Calculated properties

## adsorbate-free Mo(110), surface Mo atom (bonded to 10 Mo, and to N and Ta of the adsorbate; 0.2 Å above the adsorbate-free surface's top heavy atom; one of 3 alike) beside intact adsorbed Ta(NMe2)5, θ = 0.89 nm⁻²
r²SCAN ΔSCF on r²SCAN+rVV10 geometries results
remark: its lab check passed, but had no case like this; partly dissociated, with a bond stretched by over 18%; at best metastable, as a reacted form is lower
Fermi-referenced Mo 3d5/2 XPS binding energy calibrated to a single measured peak: 227.79 eV
ΔBE(Mo 3d5/2) vs. the substrate peak: -0.10 eV
Mo 3d5/2 core-level shift excluding final-state screening, relative to the same line of the substrate: -0.02 eV
Mo 3d5/2 XPS shift due to final-state effects, measured from the substrate's own peak: -0.08 eV